Compound, Symmetry, Case, Theory, Remark, Result
CsCl-type ruthenium monoaluminide, -, under biaxial strain of -0.75% in the (111) plane, DFT (PBEsol), -, DOS within ~0.2 eV of EF 0.767 states/eV per atom; mean magnitude of the group velocity on the Fermi surface 5.726 10⁵ m/s; energy relative to the unstrained structure 2.183 meV per atom; average of the two in-plane principal stresses (tension taken as positive) -3.448 GPa
monoclinic GeSiN2O, Cm, uniaxial [010] strain of -1.5%, DFT (PBE), doubtful, directional harmonic mean hole mass ⟨1/mh*⟩⁻¹ 3.140 m_0
tetragonal rutile stannic oxide, -, under biaxial strain of +3.6% in the (001) plane, BLYP, -, energy relative to the unstrained structure 20.89 meV per atom; average of the two in-plane principal stresses (tension taken as positive) 6.416 GPa
cubic InLi, Pm-3m, -, PBE+SOC, -, mean magnitude of the group velocity on the Fermi surface 11.87 10⁵ m/s